Simulation summary

1. molybdenum disilicide (I4/mmm, No. 139), Zr on the Mo site (Zr_Mo): DFT (r2SCAN) (remark: not checked against measurements; may not be converged with the cell's size) Zr impurity formation energy, referenced to bulk Zr and bulk Mo 1.33 eV
2. CH3C(O)CHCCH2* → CH3CCHCCH2* + O*, Al/Cu-terminated η2-CuAl(001), axes b < c < a: harmonic transition-state theory on RPBE//rev-vdW-DF2 (remark: the surface itself rearranges) log10 of the forward rate constant in s⁻¹ at 200 °C 1.1, log10 of the forward rate constant in s⁻¹ at 300 °C 3.1, log10 of the forward rate constant in s⁻¹ at 400 °C 4.4, lg(k_rev/s⁻¹) at 300 °C, site-normalised, unit coverages -0.1, base-10 logarithm of the reactive sticking coefficient at 300 °C 0.0
3. first activated complex in the wet etching of the W-N bond of WO2(OH)-NHWO2OH, a cluster for the oxidised surface of a W nitride, by HF in water, 3 further explicit waters, etchant at 1 mol/L, a path on which the metal first binds the new group; at this point: W-F forms: B3LYP-D4/C-PCM tungsten–nitrogen separation along the bond to the leaving group 2.380 Å, magnitude of the imaginary vibrational frequency 92 1/cm, incipient W–F bond length 2.786 Å, angle between the forming bond and the leaving-group bond 91 °
4. cubic SrTiO3 (Pm-3m) with Sb on 12.5% of the Ti sites (2.1×10²¹ cm⁻³), periodic array of neutral dopants, at the undoped r2SCAN lattice, no spin-orbit coupling: HSE06 on r2SCAN geometries (remark: this method missed its lab check; forms that distort the whole host were lower) calculated Eg(charged) − Eg(neutral) for the undoped host with as many extra electrons in jellium 0.125 eV, electron optical effective mass (undoped host, same electron concentration, jellium background) 0.715 m₀, bare plasma energy of the jellium-doped host at the same electron density 2.01 eV
5. diamond (carbon), Y at a substitutional site (Y_C), charge 0, spin 1/2, about Cs symmetry, nucleus: C with 4 C at 1.50 to 1.59 Å and 1 Y at 2.39 Å, 1.5 Å from the atom with the most spin, mean of 2 alike: r2SCAN on HSE06 geometries (remark: in a test radical the isotropic part was over 25% off the all-electron value) carbon-13 contact hyperfine coupling -12.0 MHz, b(¹³C) (where A∥ = a + 2b) 1.20 MHz
6. TaN(001)–amorphous HfO2–TaN(001) junction with O added at an areal density of 4.8 nm⁻², Hf atom (bonded to 6 O at 1.97 to 2.37 Å and 1 N at 2.19 Å; 2.2 Å from the defect's centre; 2.7 Å into the amorphous HfO2 from the electrode's outer plane) at an O vacancy (2.0 Å into the amorphous HfO2 from the electrode's outer plane) in a stack: PBEsol ΔSCF on r2SCAN geometries (remark: atoms' shifts narrowly missed their lab check; one small model of the interface; the stack has a lower, rebuilt form; includes a wider rearrangement of the stack; atoms move off their sites; without the defect, a final state screened by an electron from the metal, up to 1 eV under the poorly screened one; a final state screened by an electron from the metal, up to 1 eV under the poorly screened one; the frozen core made Hf's shifts 21% too large in test molecules) Hf 4f core-level shift relative to the same atom in the defect-free structure -0.40 eV, initial-state contribution to the Hf 4f core-level shift relative to the same atom without the defect -0.29 eV, final-state contribution to the Hf 4f core-level shift relative to the same atom without the defect -0.11 eV
7. CH2C* → CHC* + H* on Rh(100): optB88-vdW//rev-vdW-DF2 (remark: not checked against measurements) reaction energy for separately adsorbed reactants and products -0.10 eV
8. rutile tin dioxide (P4_2/mnm, No. 136), Al-N pair (Al_Sn–N_O), charge -1, spin 1/2, about C2v symmetry, nucleus: O with 3 Sn at 2.06 to 2.08 Å, 2.99 Å from the atom with the most spin, mean of 4 alike: PBEsol on HSE06 geometries ¹⁷O A_iso -0.89 MHz, ¹⁷O dipolar hyperfine coupling T (A∥ = a_iso + 2T) -2.47 MHz, ¹⁷O NQCC 6.35 MHz, spin density integrated over the atom's Voronoi cell 0.014 electrons